Crystal, Symmetry, System, Functional, Remark, Result, experiment
Si2O(PO4)2, P1, -, r²SCAN+rVV10, -, V/N 12.5 Å^3/atom, -
YHO (yttrium hydride oxide), Pnma, -, HSE, -, calculated E_g^dir 4.72 eV; calculated band-gap energy (incl. SOC) 3.97 eV, "YHO (fcc): optical gap 3.6 eV (film, direct allowed transitions, approximate value)"
AcCoAl, C2/m, -, r²SCAN, -, heat of formation -0.19 eV/atom, -
Tl₂Ho₅In(AsO₄)₈, Pmm2, -, r²SCAN+rVV10, -, CB to CB+1 separation ΔE at the CBM k-point 0.56 eV; minimum splitting between the top two valence bands near the VBM 0.00 eV; hole effective mass in the lightest direction 2.08 m_0; highest hole effective mass in any crystal direction 9.42 m_0; magnitude of the exchange splitting of the valence band edge 0.00 eV; energy separation between the highest and second-highest valence bands at the VBM k-point 0.07 eV, -
Cu2CdSnTe3Se, Cm, -, HSE, -, calculated bandgap energy 0.65 eV, -
Na3AsTe3, P213, -, "a learned potential, on slabs that it relaxed and DFT didn't", -, "weighted surface energy ⟨γ⟩ from the Wulff construction (slabs optimised with an ML potential, not with DFT) 0.32 J/m²; surface area share of the dominant form in the equilibrium morphology (slabs relaxed by ML potential, not DFT) 45 %; flatness of the Wulff polyhedron based on surface slabs relaxed only with a machine-learned force field 1; Wulff shape elongation (MLIP-relaxed slabs, no DFT relaxation) 1; Wulff shape sphericity (MLIP-relaxed slabs, no DFT relaxation) 0.95", -
AlTaN₂, P6₃/mmc, -, r²SCAN, -, ρ 10.40 g/cm3; formation energy ΔE_cp relative to the most competing phases 114 meV atom⁻¹; cohesive energy per atom 6.66 eV/atom, -
PrTaO₄ (praseodymium orthotantalate), P2₁/c, -, r²SCAN, 4f moments left out, net magnetization 0.00 μB per atom, -
Ni4Pt5, C2/m, (11-3) surface, r²SCAN, "on (11−3), O next to Ni and Pt, H to Pt", r²SCAN co-adsorption energy of adjacent H₂O fragments -0.64 eV, -
RbLiCuPO4, P32, -, r²SCAN, -, self-trapping energy E_ST of a hole 1.81 eV; single-particle level of the hole polaron measured from the VBM 3.26 eV, -
MoO3, P21, "(001) surface, on: anion", r²SCAN, -, H adsorption energy at an anion site -1.03 eV, -
Sc3CO2, C2/m, -, r²SCAN, -, modulus of rigidity (G) 133 GPa; Young's modulus 321 GPa, -
TaOsB, Pnma, -, r²SCAN, -, ρ 16.84 g/cm3; formation energy ΔE_cp relative to the most competing phases 163 meV atom⁻¹; cohesive energy per atom 7.87 eV/atom; total DOS at the Fermi energy 0.49 per eV per atom, -
BeZn2Si3As6, I-42d, (110) surface, r²SCAN, -, E_surf 0.82 J/m², -
Pt₁₄ZnGe, R3m, -, r²SCAN, -, V/N 15.1 Å^3/atom, -
NiGe₂ (nickel digermanide), Pnnm, "(110) facet, without spin polarization", r²SCAN, -, E_surf 1.00 J/m², -
V₃Tc₂, I4/mmm, -, r²SCAN, -, V/N 13.5 Å^3/atom, -
PdAu₉Ta₁₂N₁₀, Pm, -, r²SCAN, -, heat of formation -0.85 eV/atom, -
SrCaSe2, R-3m, -, "the study of doping limits (r²SCAN+rVV10, against HSE06's band edges)", -, "Fermi-level limit for hole doping, measured upward from the top of the valence band -0.58 eV; n-type doping limit below the CBM -1.27 eV", -
CuGe3Se4, R-3m, -, r²SCAN+rVV10, -, bulk modulus 34 GPa, -
SrY2Co2Si3O12, I41/acd, -, r²SCAN+U, -, ρ 4.82 g/cm3; formation energy ΔE_cp relative to the most competing phases 11 meV atom⁻¹, -
ErPt2Al3, P6/mmm, elements: metals, r²SCAN, -, lowest E_f (antisite pair) 1.99 eV, -
(102̄) Ti₅Ga₂ surface, P2₁/m, -, GGA-PBEsol, -, E_surf 2.10 J/m², -
KLaF₄ (potassium lanthanum fluoride), Pnma, -, HSE, -, calculated E_g^dir 9.41 eV, -